formula; space group; theory; remark; result; measured
CaIn2Se4; R-3m; r2SCAN+rVV10; -; "crystal density 5.41 g/cm³; formation energy ΔE_cp relative to the most competing phases 46 meV/atom; cohesive energy of the solid 3.72 eV atom⁻¹"; -
GeAsSe; Amm2; r2SCAN+rVV10; -; static dielectric constant κ 10.7; -
PbSO4; Cmcm; r2SCAN; -; E_f -1.58 eV atom⁻¹; PbSO4 (Pnma): formation enthalpy -219.5 kcal/mol (single crystal, 298 K)
rubidium metatitanate; I4mm, No. 107; r2SCAN; -; theoretical VBM–CBM gap 1.99 eV; -
AgRbTe; P6_3/mmc, No. 194; r2SCAN+rVV10; -; theoretical E_g (direct) 0.93 eV; -
Mo3Zr; Pm-3n, No. 223; r2SCAN+rVV10; -; "mean absorption cross section per unit volume of a small sphere in water at wavelengths from 700 to 1350 nm 2.6 μm² per μm³; mean absorption cross section per unit volume of a small sphere in water at wavelengths from 400 to 700 nm 10.4 μm² per μm³"; -
HfLi4Te2I4; P2/m, No. 10; HSE06; -; theoretical E_g (direct) 1.50 eV; -
strontium nitride fluoride; R-3m, No. 166; r2SCAN; -; "crystal density 4.59 g/cm³; formation energy ΔE_cp relative to the most competing phases -55 meV/atom"; -
SnO2H2; Fdd2, No. 43; r2SCAN+rVV10; -; theoretical VBM–CBM gap 3.51 eV; -
TeS7; Cm, No. 8; r2SCAN; -; "electron density-of-states effective mass 1.92 m_e; electron effective mass in the lightest direction 0.64 m_e; electron effective mass in the heaviest direction 5.35 m_e; vertical energy gap from the conduction band edge to the next band up 0.97 eV; valence-band DOS effective mass 8.52 m_e; minimum eigenvalue of the hole effective-mass tensor 2.24 m_e"; -
LiGeSbTe3; Cc, No. 9; r2SCAN+rVV10; -; E_f -0.35 eV atom⁻¹; -
CsScO2; P63/mmc; r2SCAN; -; total magnetic moment per atom 0.00 μB/atom; -
NaTlCl3; R3; DD-RSH-CAM with spin-orbit coupling; -; theoretical difference between the lowest direct and fundamental band gaps (E_dir − E_g) in DD-RSH-CAM 0.52 eV; -
Pb2BO3F; Cm, No. 8; r2SCAN; without LO-TO splitting; ω_max(Γ) 1255 cm^-1; -
NiZrSiAs; P4/nmm, No. 129; r2SCAN; -; "crystal density 6.73 g/cm³; formation energy ΔE_cp relative to the most competing phases 153 meV/atom; cohesive energy of the solid 5.22 eV atom⁻¹; electronic DOS g(E_F) 0.55 per eV per atom"; -
Pt4VBa3; I-43m, No. 217; r2SCAN; -; "crystal density 9.77 g/cm³; formation energy ΔE_cp relative to the most competing phases 371 meV/atom; cohesive energy of the solid 4.66 eV atom⁻¹; electronic DOS g(E_F) 0.38 per eV per atom"; -
IrRuZr2Sb2; P-4m2, No. 115; r2SCAN; -; average volume per atom 21.1 Å³ per atom; -
In2Te3O9; Pnma, No. 62; r2SCAN; -; static dielectric constant κ 15.5; -
CdAsP; I2_12_12_1, No. 24; HSE06; -; theoretical E_g (direct) 1.77 eV; -
FeTaAs; F-43m, No. 216; r2SCAN; -; "slope of wavenumber versus pressure for the highest mode at the Brillouin zone centre 2.46 cm⁻¹ per GPa; mode Grüneisen parameter of the highest-frequency zone-center phonon 1.79; pressure coefficient of the highest-frequency Raman mode 2.46 cm⁻¹ per GPa; smallest zone-centre mode Grüneisen parameter γ_i (ω > 50 cm⁻¹) 1.79; bulk modulus under hydrostatic pressure 213 GPa; highest Γ-point phonon frequency without LO–TO splitting 292 cm^-1"; -
In2Hg2Ni; Pn-3m, No. 224; r2SCAN; -; "hyperbolic bandwidth 0.00 eV; CIELAB chroma 1; CIE L* 83; redness (a*) 1; color coordinate b* 1; plasma energy (minimum over polarisation directions) 6.29 eV"; -
Ca(ClO2)2; C2; GW (G₀W₀@r2SCAN); -; theoretical VBM–CBM gap 4.86 eV; -
C14 Mg2Sr; P6_3/mmc, No. 194; phonons alone in r2SCAN, at 300 K; -; electron λ_mfp (300 K, r2SCAN) 10.4 nm; -
ilmenite-type magnesium metasilicate; -; HSE06; -; total magnetic moment per atom 0.00 μB/atom; -